Calculated properties

## wurtzite AlN (P63mc), O on N's site next to O on N's site, in its lowest form at each charge
DD-r2SCAN results
remark: not checked against measurements
V<sub>rel</sub> (q = 0): 5.1 Å^3
slope of the defect formation energy versus biaxial strain in the (001) plane (tensile positive) for charge state 0: -122 meV/%
rate of change of the formation energy with uniaxial-stress tensile strain along [100], q = 0, lowest value over orientations: -133 meV/%
strain derivative of the defect formation energy for uniaxial stress along [100] (tensile strain positive), charge state 0, maximum over defect orientations: 34 meV/%

## diamond cubic elemental silicon (Fd-3m), Os in an interstitial position (Os<sub>i</sub>), in its lowest form at each charge
HSE06 hybrid DFT results
V<sub>rel</sub> (q = 0): 1.3 Å^3
slope of the defect formation energy versus biaxial strain in the (001) plane (tensile positive) for charge state 0: -10 meV/%
strain coefficient of the formation energy for uniaxial stress along [110], tension positive, charge state q = 0: -5 meV/%

## β-Si3N4 (P63/m), interstitial Si, in its lowest form at each charge
r2SCAN meta-GGA results
remark: the spin is unsure; not checked against measurements
V<sub>rel</sub> (q = 0): 5.6 Å^3
slope of the defect formation energy versus biaxial strain in the (001) plane (tensile positive) for charge state 0: -153 meV/%
rate of change of the formation energy with uniaxial-stress tensile strain along [100], q = 0, lowest value over orientations: -143 meV/%
strain derivative of the defect formation energy for uniaxial stress along [100] (tensile strain positive), charge state 0, maximum over defect orientations: 55 meV/%

## fcc elemental rhodium, Ga–vacancy pair (V<sub>Rh</sub>–Ga<sub>Rh</sub>), in the lowest form on its migration path
RPBE results
remark: the same calculation in PBEsol missed its lab check
Ω<sub>rel</sub>: -4.2 Å^3